First-principles data

EAM (force field) run on NiPt2Fe in P4/mmm (remark: doubtful: the cell and its end members may not have kept one structure) finished: mixing enthalpy with respect to Pm-3m Ni3Fe and Pm-3m Pt3Fe = -73.36 meV per atom